Calculated properties

1. α-quartz SiO2 (space group P3221), Sn on Si's site next to interstitial O, charge +2, spin 1, about C1 symmetry, nucleus: O with 1 O at 1.22 Å, part of the defect and with the most spin: PBEsol on HSE06 geometries ¹⁷O Fermi contact term -13.3 MHz, anisotropic part b of the ¹⁷O hyperfine interaction (A∥ = a_iso + 2b) 49.8 MHz, ¹⁷O NQCC -8.98 MHz, spin-up minus spin-down electron count in the atom's Voronoi cell 1.085 electrons